Crystal & Symmetry & Case & Functional & Remark & Result \\
\hline
Mg1 S1 Se1 Zn1 & #156 & neutral antisite selenium on the sulfur sublattice (site 3 of 3), vs. pure elements, 48 atoms/cell & MACE-MPA-0 (machine-learned potential) & - & E$_{f}$ 0.08 eV \\
Al5 As5 Ga1 Sb1 & #6 & - & DFT (PBE) & - & average electron effective mass 0.12 mₑ \\
Ga4 S1 Se2 Te1 & #156 & neutral antisite selenium on the sulfur sublattice, 32-atom supercell & HSE06@PBE & - & computed largest gap near E$_{F}$ 1.262 eV; computed E$_{gap}$ (HOMO-LUMO) 1.262 eV \\
Mo4S3Te5 & Pm & sheet, 2 layers & PBE+D3(BJ) & doubtful & work function φ 4.94 eV \\